First-principles data

PbPd7Sm8Sb16 (I-4m2, no. 119) | r²SCAN | volume 24.6 Å³ per atom
Rh2TaCa (P4/mmm, no. 123) | r²SCAN | shear modulus 51 GPa | Young's modulus 134 GPa